DFT results

With PBEsol, we obtain for MoP3TaV (space group P3m1) (using the TaNbMoP3 cell parameters) a phonon-limited resistivity at 300 K of 28.0 μΩ cm.
With PBEsol, we obtain for Ga (gallium) (space group Cmce) (-0.5% uniaxial deformation along [100]) (remark: doubtful: the k-mesh, or the interpolation on it, may be too coarse) a phonon-limited resistivity at 300 K of 12.6 μΩ cm. In experiments on unstrained Ga (Cmce), the resistivity is 13.7 μΩ cm (273 K).